HSE predicts that BiCsNa2 (space group Pmmn) (at 3 GPa) (remark: doubtful: the result may have an error that comes from the set-up or the analysis; without LO-TO splitting) has a highest zone-center phonon of 176 cm⁻¹.

PET-MAD-S 1.6 (machine-learned potential) predicts that Li2PtH4 (space group I4/mmm) has a formation energy of -0.44 eV per atom.

r²SCAN gives ordered AlP0.25As0.25Sb0.5 (space group P-4m2) an electron effective mass of 0.22 electron masses.

r²SCAN gives Ni2P2Zr (space group I4/mmm) a volume of 12.9 Å³ per atom.

HSE03 gives Al2CuPdTa2 (space group C2/m) (remark: without LO-TO splitting) a highest zone-center phonon of 484 cm⁻¹.

LAK predicts that MgZrCo4 (space group F-43m) (remark: doubtful: it includes the strain energy of another functional's geometry) has a formation energy of -0.12 eV per atom.

r²SCAN gives Co2FeGa2In2 (space group Fmmm) (remark: doubtful) a formation energy of 0.08 eV per atom.

TM gives Al2B4N3P3 (space group C222) (remark: doubtful) a hole mass (harmonic mean over directions) of 0.580 m_e.

HSE gives Ba2O6PbPt2Sr (space group Cm) (+1.6% biaxial strain in the (010) plane, other dimensions held) a theoretical band gap of 1.91 eV.

MACE-MPA-0 (machine-learned potential) predicts that AlB2Ga2N5 (space group Cm) has a volume of 8.9 Å³ per atom.

HSE gives CuSSbSi (space group R3m) a theoretical smallest direct gap of 1.716 eV and a hole mass (harmonic mean over directions) of 0.262 m_e.

GGA-PBEsol predicts that thallium(I) orthovanadate (Tl3VO4) (space group Imm2) (remark: without LO-TO splitting) has a highest zone-center phonon of 819 cm⁻¹.

r²SCAN predicts that Al2C2Ca (space group P-3m1) has a lattice constant a of 3.461 Å, a lattice constant c of 6.256 Å, a density of 3.021 g/cm³, a mean distance to the nearest neighbour of 2.182 Å, a shortest distance from C to its first shell of neighbours of 2.053 Å and a longest distance from C to its first shell of neighbours of 2.156 Å.

PET-MAD-S 1.6 (machine-learned potential) predicts that Br4Cs2F2Se (space group I4/mmm) has a formation energy of -1.59 eV per atom.

SCAN+rVV10 gives CNNbZr (space group P4/mmm) a density of states within about 0.2 eV of the Fermi level of 0.356 states/eV per atom and a mean Fermi velocity of 7.987 10⁵ m/s.

GGA-PBEsol gives Ag2CaSe4Sn (space group I-4) a formation energy of -0.57 eV per atom.